Computed values

We ran DFT (PBEsol) on Cd2ZnTe3 (space group I-4m2) (at 2 GPa) and found that its change in volume is -4.001 %.
When GeTaCSn (space group P3m1) (at 2 GPa) is calculated with DFT (PBEsol), the change in volume is -2.038 %.
When AlGaCO (space group R3m) (at 10 GPa) is calculated with DFT (PBEsol), the change in volume is -6.801 %.
We ran DFT (PBEsol) on La₂FeAlO₆ (space group P4/mmm, #123) (pressurized to 4 GPa) and found that its change in volume is -1.854 %.
We ran r2SCAN meta-GGA on ScP₂S₄I (space group P4/mmm, #123) (pressurized to 3 GPa) and found that its change in volume is -5.119 %.
We ran DFT (PBE) on w-BN (space group P63mc) (at 4 GPa) and found that its change in volume is -1.048 %.
We ran DFT (PBE) on Pb₂ZrTiO₆ (space group P4/mmm, #123) (pressurized to 2.5 GPa) and found that its change in volume is -1.470 %.
We ran PBE+D3(BJ) on NiCdO4 (space group Amm2) (at 15 GPa) and found that its change in volume is -8.737 %.